DFT results

Task: estimate the rev-vdW-DF2//r2SCAN+rVV10 result for the reaction Al(C2H5)3* → Al(C2H5)3(g) at the added Al atom (originally bonded to 5 F) on α-AlF$_{3}$(01$\bar{1}$2) with a single AlF$_{3}$ ad-unit (periodic surface cell, 1.92 nm² in area) (remark: not checked against measurements; a state may be metastable).
Answer: desorption energy of the volatile etch product 1.92 eV

Q: What does HSE06 hybrid DFT give for Sb at the Zr position (Sb$_{\mathrm{Zr}}$) in m-zirconium oxide (charge 0, spin 1/2, about C1 symmetry, nucleus: Zr with 7 O at 2.05 to 2.28 Å, 3.89 Å from the atom with the most spin) (remark: this charge is never the stable one; the isotropic part is numerically unsure by about 3 MHz; the isotropic part lacks core polarization)?
A: The isotropic ⁹¹Zr HFCC is -5.83 MHz.

Task: estimate the PBE0-D3(BJ)/SMD//B3LYP-D4 result for the aqueous cleavage of the Si-Ge bond of SiH(GeH3)F-GeH3 (a cluster model of SiGe) by HF (3 further explicit waters, etchant at 1 mol/L, associative path) (remark: this method missed its lab check; the change with temperature is unreliable; ωB97M-V's barriers for Ge and SiGe are far above those from measured etch rates).
Answer: base-10 logarithm of the per-bond Eyring rate in s⁻¹ at 80 °C and an etchant concentration of 1 mol L⁻¹ -1.5

Q: What does HSE06-D3(BJ)//r2SCAN+rVV10 give for the reaction C2H3O2* + H2 → AcOH + H* at a full inhibitor layer of acetic acid (bound by AcOH + OH* → C2H3O2* + H2O; 4.1 per nm²) on OH-terminated amorphous TiO$_{2}$ (4.1 OH nm⁻²) (1.46 nm² of surface per supercell) (remark: r2SCAN+rVV10 missed its lab check on layers' densities and losses; a higher saddle may lie on the way; one patch of a glass that a learned potential made)?
A: The activation energy from the adsorbed state is 1.64 eV and the energy of the transition state with respect to the separated reactants is 1.55 eV.

Q: What does ωB97M-V/SMD//B3LYP-D4 with 12 explicit outer waters plus a DLPNO-CCSD(T) correction found without them give for the aqueous complexation reaction [Au(H$_{2}$O)$_{4}$]³⁺ + C$_{2}$H$_{4}$NO$_{2}$⁻ = [Au(C$_{2}$H$_{5}$NO$_{2}$)(OH)(H$_{2}$O)$_{2}$]²⁺ + H$_{2}$O (ligand, in any protonation state: glycinate) (remark: the same calculation in ωB97M-V/SMD missed its lab check; the method's mean absolute error on like measurements is 2.3 log units; a structure keeps a stray imaginary mode)?
A: The log10 of the stability constant at 25 °C is 23.8.

Q: What does LAK on r2SCAN geometries give for a Ga atom (neighbours O at 1.85, 1.85, 1.86 and 1.88 Å; nearest metal Zn at 3.01 Å; 3.12 Å from the defect) at interstitial H (charge 0; as H on metal; nearest metals Zn at 1.7 Å, Zn at 1.9 Å, Ga at 3.1 Å, Zn at 3.4 Å and Ga at 3.6 Å) in amorphous gallium zinc oxide with an atomic Ga:Zn ratio of 1:1 (remark: a learned potential made the glass; the structure isn't a minimum in HSE06; the isotropic part lacks core polarization; this form is never the stable one in HSE06)?
A: The isotropic ⁶⁹Ga hyperfine interaction A$_{iso}$ is -53.2 MHz, the smallest-magnitude ⁶⁹Ga A-tensor principal value is -51.8 MHz, the ⁶⁹Ga hyperfine tensor eigenvalue of second-largest magnitude is -53.4 MHz and the largest-magnitude principal value of the ⁶⁹Ga hyperfine tensor is -54.2 MHz.

Q: What does LAK + Boltzmann transport with a constant relaxation time give for Nb$_{3}$Te$_{4}$ (space group P6$_{3}$/m) (at the r2SCAN equilibrium geometry) (remark: the same calculation in r2SCAN missed its lab check on Hall coefficients for a constant mean free path; without dispersion, so weakly bound layers or chains may lie too far apart; a component's sign depends on the scattering that is assumed; so anisotropic that a polycrystal's value can lie far from the mean; numerically unsure, as it hardly conducts in one direction)?
A: The initial slope dρ_H/dB of the ordinary Hall resistivity for B ∥ a at 295 K (negative if electron-like) is -9.98 ×10⁻¹⁰ m³/C, the low-field ordinary Hall coefficient R$_{H}$ at 295 K for B ∥ c is 5.91 ×10⁻¹⁰ m³/C and the orientation-averaged normal Hall coefficient at 295 K (low field, negative for n-type conduction) is -4.68 ×10⁻¹⁰ m³/C.

Q: What does RPBE-D3//r2SCAN+rVV10 give for SiH3(NMe2) adsorbed on dried amorphous SiO2, with strained, exposed Si and 1.4 free OH per nm² (molecularly adsorbed at 0.69 per nm²) (remark: the same calculation in r2SCAN+rVV10 missed its lab check; one small patch, and a learned potential made the glass; the surface is metastable, as it has a lower form; at best metastable, as a reacted form is lower in r2SCAN+rVV10)?
A: The adsorption energy, defined as E(adsorbate/surface) − E(surface) − E(free adsorbate) is -1.53 eV.

Task: estimate the HSE06 (partly with r2SCAN force constants) + T-matrix and Boltzmann transport result for P at the O position (P$_{\mathrm{O}}$) in α-aluminium oxide (charge 0, 1 unpaired e⁻, defect conc. 1E20/cm³) (remark: the same calculation in r2SCAN missed its lab check; leaves out scattering by the defect's spin or reorientation).
Answer: mean phonon relaxation rate due to defect scattering at 2 THz 1.3 ns⁻¹, mean phonon relaxation rate due to defect scattering at 3 THz 8.4 ns⁻¹, mean phonon relaxation rate due to defect scattering at 4 THz 45 ns⁻¹, mean phonon relaxation rate due to defect scattering at 6 THz 240 ns⁻¹, mean phonon relaxation rate due to defect scattering at 8 THz 180 ns⁻¹ and mean phonon relaxation rate due to defect scattering at 12 THz 190 ns⁻¹

Task: estimate the rev-vdW-DF2 result for CH$_{3}$NH$_{2}$* → CH$_{3}$* + NH$_{2}$* on Co/Si-terminated CoSi$_{2}$(110) (remark: this method missed its lab check).
Answer: forward activation barrier from the adsorbed reactant 1.93 eV and transition-state energy referenced to the vapour-phase reactant 0.72 eV

Task: estimate the ωB97X-D3(BJ) result for gaseous GeCl3(OiPr) (name: trichloro(isopropoxy)germane).
Answer: min. Ge-Cl distance (centre to ligand) 2.104 Å, center-to-ligand d$_{max}$(Ge–Cl) 2.121 Å, Ge–O interatomic distance 1.735 Å, smallest Cl–Ge–Cl bond angle 107 degrees, max. bond angle Cl-Ge-Cl 110 degrees and smallest Cl–Ge–O valence angle 108 degrees

Task: estimate the transition-state theory on CCSD(T)//PBE0-D3(BJ) result for the gas-phase reaction InH2(NH2) → InH + NH3 (remark: not checked against measurements).
Answer: log10(k∞/s⁻¹) at 200 °C -9.4, log10(k∞/s⁻¹) at 300 °C -5.4 and log10(k∞/s⁻¹) at 400 °C -2.6

Task: estimate the DD-PBE0 on HSE06 geometries result for Pt at an interstitial site (Pt$_{\mathrm{i}}$) in diamond cubic silicon (charge +1, spin 1/2, about C2h symmetry, nucleus: Si with 4 Si at 2.32 to 2.37 Å, 3.91 Å from the atom with the most spin, mean of 4 alike) (remark: probably depends on the cell's size).
Answer: site spin magnetisation (Voronoi-cell integration) 0.015 electrons

Q: What does r2SCAN-D4//ωB97X-D3(BJ) give for the gas-phase dissociative ionization e⁻ + Ru(CO)4(thf) → Ru(CO)3(thf)⁺ + CO + 2 e⁻ (thf: tetrahydrofuran) (remark: not checked against measurements)?
A: The 0 K thermochemical limit for the reaction is 8.07 eV.

Q: What does RPBE//r2SCAN+rVV10 give for the reaction O-H* + HfCl4 → O-HfCl3* + HCl (first ligand exchange) on monoclinic HfO$_{2}$($\bar{1}$11) ALD starting surface with 2.3 terminal hydroxyls and 2.3 bridging hydroxyls (OH) per nm² (slab model with a 1.31 nm² lateral cell) (remark: r2SCAN+rVV10 missed its lab check on barriers; a lower path may exist)?
A: The E$_{TS}$ − E(separated reactants) is 0.29 eV and the reverse barrier from an intermediate is 0.97 eV.

Task: estimate the transition-state theory on optB88-vdW//r2SCAN+rVV10 result for the reaction AlCl3 → AlCl2* + Cl* at a full inhibitor layer of (dimethylamino)trimethylsilane (bound by SiMe3(NMe2) → SiC5H14N* + ½ H2; 1.9 per nm²) on clean (0001) facet of Ru (1.57 nm² slab cell, gas phase at 10 Pa) (remark: not checked against measurements; from a constrained structure, not a true saddle; the inhibitors move aside, over an unknown barrier; the top may be a constrained point on the way into the layer; with estimated vibrations).
Answer: log10 of the net rate per site in s⁻¹ at 150 °C, for this reaction in the absence of competing ones -4.9, log10 of the net rate per site in s⁻¹ at 250 °C, for this reaction in the absence of competing ones -1.4 and log10 of the net rate per site in s⁻¹ at 350 °C, for this reaction in the absence of competing ones -0.2

Task: estimate the LAK on r2SCAN geometries result for an O atom (bonded to 2 In and 1 Ga; 3.18 Å from the defect) at an O vacancy (charge 0; the missing O was bonded to 3 In; nearest metals In at 1.4 Å, In at 2.1 Å, In at 2.2 Å, In at 3.2 Å and In at 3.6 Å) in amorphous mixed oxide of indium, gallium and zinc in the atomic proportions 10:1:1 (remark: such values missed their lab check; a learned potential made the glass).
Answer: C_Q(¹⁷O) 3.87 MHz

Task: estimate the r2SCAN meta-GGA result for silicon at the Σ17 (530)[001] symmetric tilt boundary of bcc Mo (0.87 nm² per solute atom) (remark: not checked against measurements).
Answer: free-surface segregation energy, ΔE$_{seg}$^FS, relative to substitutional solute in bulk Mo, with the solute where cleavage leaves it (negative = segregation favored) -1.54 eV

Task: estimate the PBE0-D3(BJ)//ωB97X-D3(BJ) result for the gas-phase dissociative ionization e⁻ + Sn(NCO)4 → Sn(NCO)3 + NCO⁺ + 2 e⁻ (remark: not checked against measurements).
Answer: 0 K thermochemical limit for the reaction 15.19 eV

Q: What does HSEsol give for Ge at the Hf position (Ge$_{\mathrm{Hf}}$) in zircon-type hafnium orthosilicate (lowest-energy structure taken separately for each charge) (remark: the supercell may bias an open shell's anisotropy; not checked against measurements)?
A: The rate of change of the formation energy with equibiaxial tensile strain in (001), charge +1, Fermi level at the top of the valence band is 315 meV/%, the dE_f/dε for uniaxial stress ∥ [100] (ε > 0 in tension, q = +1, E$_{F}$ = E$_{VBM}$, min. over orientations) is 129 meV/% and the upper limit over orientations of the formation energy vs. tensile strain slope, uniaxial stress along [100], charge +1, Fermi energy at the valence band edge is 169 meV/%.

Task: estimate the RPBE//rev-vdW-DF2 result for the Br-transfer step from adsorbed WHBr to the W(110) surface, WHBr* → WH* + Br*.
Answer: forward activation barrier from the adsorbed reactant 0.53 eV

Q: What does ωB97M-V//ωB97X-D3(BJ) give for the gas-phase dissociative electron attachment e⁻ + Si(CH2SiMe3)(OMe)3 → Si(OMe)3⁻ + CH2SiMe3 (remark: not checked against measurements)?
A: The 0 K thermochemical limit for the reaction is 2.78 eV.

Q: What does RPBE//rev-vdW-DF2 give for *Ti(NH)I → *TiNI + *H on the N/Ti-terminated TiN(100) facet (remark: this method puts whole depositions too far uphill)?
A: The reaction energy relative to isolated adsorbed species, without coadsorbate interactions is 0.84 eV.

Q: What does r2SCAN on r2SCAN+rVV10 geometries give for 2H-WS2 (P63/mmc) with Ta on 4.17% of the W sites (7.7×10²⁰ cm⁻³) (bulk layered crystal, periodic array of neutral dopants, at the undoped r2SCAN+rVV10 lattice, no spin-orbit coupling) (remark: not checked against measurements)?
A: The VBM position above E$_{F}$ in the charged, jellium-compensated undoped cell with the same hole count is 0.423 eV.

Task: estimate the PBE0-D3(BJ)//ωB97X-D3(BJ) result for the gas-phase ion-pair formation e⁻ + tBuF → CH3CF(CH2)CH3⁺ (rearranged) + H⁻ + e⁻ (parent molecule: tert-butyl fluoride) (remark: not checked against measurements).
Answer: 0 K thermochemical limit for the reaction 10.52 eV

Q: What does r2SCAN+rVV10 give for wurtzite Al$_{0.67}$Sc$_{0.33}$N alloyed with Zn and Ti at 4.17% and 4.17% of the cation sites, respectively (zero stress, single Al$_{28}$Sc$_{16}$Ti$_{2}$Zn$_{2}$N$_{48}$ SQS, homogeneous polarization switching via the nonpolar h-BN-like phase) (remark: this method missed its lab check; probably an upper bound; real films switch at far lower fields)?
A: The intrinsic coercive field from the maximum slope of the switching path, forward is 9.5 MV/cm and the intrinsic coercive field from the maximum slope of the switching path, backward is 8.6 MV/cm.

Q: What does ωB97M-V//ωB97X-D3(BJ) give for RuCl2(CO)3 + SiH4 → Ru(SiH3)Cl(CO)3 + HCl (silylation, gas phase)?
A: The Eckart tunneling correction factor for the highest transition state at 100 °C is 0.92, the Eckart tunneling correction factor for the highest transition state at 200 °C is 0.92, the Eckart tunneling correction factor for the highest transition state at 300 °C is 0.92 and the Eckart tunneling correction factor for the highest transition state at 400 °C is 0.92.

Q: What does ωB97M-V/SMD//B3LYP-D4 give for the aqueous cleavage of the Si-Cl bond of Si(OSiH3)2(OH)-Cl (a cluster model of SiO2 with leftover Cl) by water (helped by HF) (3 added explicit waters, c(etchant) = 1 mol/L, along the associative path) (remark: this method missed its lab check)?
A: The gas-phase electronic term ΔE‡_gas of the Gibbs energy of activation at 25 °C is -14.8 kJ mol⁻¹, the ΔΔG‡_solv (continuum model, 25 °C) is -6.5 kJ mol⁻¹, the ΔZPE‡ at 25 °C is 8.6 kJ mol⁻¹, the thermal enthalpy component of the free energy barrier at 25 °C is -2.4 kJ mol⁻¹ and the entropic contribution (−TΔS‡) to the Gibbs free energy of activation at 25 °C is 62.2 kJ mol⁻¹.

Task: estimate the ωB97M-V//PBE0-D3(BJ) result for the gas-phase reaction YCp3(CO) → YCp3 + CO (remark: not checked against measurements).
Answer: bond dissociation enthalpy (BDE) at 298 K 38.8 kJ mol⁻¹, ΔG (298 K, 1 bar) -3 kJ mol⁻¹, ΔG (500 K, 1 bar) -33 kJ mol⁻¹ and ΔG (700 K, 1 bar) -62 kJ mol⁻¹

Q: What does B2GP-PLYP-D3(BJ)//ωB97X-D3(BJ) give for the gas-phase dissociative electron attachment e⁻ + ZrF4(OMe2) → ZrF3(OMe2)⁻ + F (remark: not checked against measurements)?
A: The 0 K thermochemical limit for the reaction is 6.31 eV.

Q: What does r2SCAN on r2SCAN+rVV10 geometries give for a C atom (in C2H5; bonded to 2 H and C, and to Ge of the surface) of reacted ZnEt2 (split into C2H5Zn (on Ge) and C2H5 (on Ge)) on pristine p(2×2)-reconstructed Ge(100) with buckled dimers (surface coverage 0.78 nm⁻²) (remark: other products may be lower)?
A: The net Bader charge of the carbon atom in the ground state is -0.30 e, the Q$_{Bader}$ of C (final state, incl. core-hole charge) is -1.19 e and the gain in QTAIM electron population of the adsorbate due to the core hole (exaggerates the charge transfer) is 0.43.

Q: What does r2SCAN meta-GGA give for a Zn atom (bonded to 4 O; 3.04 Å from the defect) at an O vacancy (charge +2; the missing O was bonded to 1 Ga and 2 Zn; nearest metals Ga at 2.0 Å, Ga at 3.0 Å, Zn at 3.0 Å, Zn at 3.0 Å and Ga at 3.1 Å) in amorphous InGaZnO4 (cooled at 270 K/ps) (remark: such values missed their lab check; a learned potential made the glass; includes a lasting rearrangement of the glass)?
A: The ⁶⁷Zn NQCC (C_Q) is 22.5 MHz and the η$_{Q}$ is 0.29.